* tetragonal AcIr2B2 (space group I4/mmm), (0 0 1) slab: PBE surface energy σ 1.29 J/m2
* Cu2CdI4 (space group I-42m), (001) surface: optB86b-vdW surface energy σ 0.31 J/m2
* Th2Ge2As (space group I4/mmm), (001) surface, another cut: r²SCAN+rVV10 surface energy σ 0.99 J/m2
* hexagonal SrAuBi (space group P63mc), (10-12) slab: r²SCAN+rVV10 surface energy σ 0.66 J/m2
* TlBaOBr (space group Pmmn), (110) surface: rev-vdW-DF2 (remark: perhaps lowered by a distortion) surface energy σ 0.15 J/m2
* tetragonal Cs2Cu6Au9 (space group P4/mmm), (0 0 1) slab, another cut: PBE surface energy σ 0.49 J/m2
* hexagonal LaRu2 (space group P63/mmc), (10-10) slab: PBE surface energy σ 1.36 J/m2
* La4Sn (space group I4/m), (110) surface: r²SCAN+rVV10 surface energy σ 1.12 J/m2
* HgZnSeS (space group P3m1), (10-10) surface: r²SCAN+rVV10 surface energy σ 0.40 J/m2
* trigonal LaYRu3Ir (space group P-3m1), (0001) slab, another cut: PBE surface energy σ 1.34 J/m2
* monoclinic SrAuN (space group C2/m), (1 1 -1) slab: r²SCAN+rVV10 surface energy σ 0.55 J/m2
* tetragonal BaIr2B2H (space group I4mm), (0 0 1) slab: r2SCAN surface energy σ 0.80 J/m2
* Ti3Au2C2 (space group R-3m), (0001) surface: r²SCAN+rVV10 surface energy σ 1.13 J/m2
* B2 PdBe (space group Pm-3m), (100) surface: PBE surface energy σ 1.76 J/m2
* marcasite-type osmium diphosphide (space group Pnnm), (0 0 1) slab: r2SCAN surface energy σ 2.06 J/m2
* Li2PtAl (space group F-43m), (110) surface: PBE surface energy σ 1.03 J/m2
* hexagonal BaAuH (space group P63/mmc), (10-10) slab: r²SCAN+rVV10 surface energy σ 0.66 J/m2
* trigonal Ba2Au (space group P-3m1), (0001) slab: PBE surface energy σ 0.16 J/m2
* trigonal LuZr2Mo6 (space group P-3m1), (0001) slab, another cut: PBE surface energy σ 2.12 J/m2
* cubic Sc3AlH (space group Pm-3m), (2 1 1) slab: r²SCAN+rVV10 surface energy σ 1.52 J/m2
* BaAg2Ge2 (space group I4/mmm), (103) surface: PBE surface energy σ 0.61 J/m2
* 2H-cadmium(II) iodide (space group P-3m1), (10-12) slab: r²SCAN+rVV10 surface energy σ 0.23 J/m2
* half-Heusler LuNiSb, (1 0 0) slab, no spin: r²SCAN+rVV10 surface energy σ 1.68 J/m2
* half-Heusler MgPtSb (space group F-43m), (100) surface: r2SCAN surface energy σ 1.18 J/m2